Computed values

Crystal & Space group & Method & Result \\
\hline
PtAg2In & I-4m2 & HSE06 & computed energy gap 0.00 eV \\
MgCdCu & P4/nmm & r2SCAN & ρλ along the c-axis 10.91 10⁻¹⁶ Ω m² \\
In4AlGaP4Sb2 & P1 & MACE-MPA-0 (machine-learned potential) & compression modulus 61 GPa \\
germanium(IV) oxide & I-4m2 & PBEsol & frequency of the highest optical mode at Γ in the computed cell 912.9 cm⁻¹ \\
MgPbPAs & I2_12_12_1 & LDA & computed lowest direct bandgap 0.317 eV \\
Cs2AlVTe4 & C2 & PET-OMat-S (machine-learned potential) & G_Hill 4.05 GPa; VRH Young's modulus 10.60 GPa; frequency of the highest optical mode at Γ in the computed cell 309.7 cm⁻¹; mixing energy relative to CsVTe2 and CsAlTe2 in the C2/c structure 26.78 meV/atom; Poisson's ratio (Voigt–Reuss–Hill average) 0.308; polycrystalline P-wave velocity 1.889 km s⁻¹ \\
Sr2PtSe & R-3m & evGW0@r2SCAN & computed lowest direct bandgap 2.054 eV \\
LiTcF6 & Fm-3m & PBEsol & density of electronic states g(E) within roughly 0.2 eV on either side of the Fermi level 1.692 states/eV per atom; G_Hill 16.19 GPa; VRH Young's modulus 41.67 GPa; C11 63.87 GPa; C12 17.01 GPa; C44 12.59 GPa \\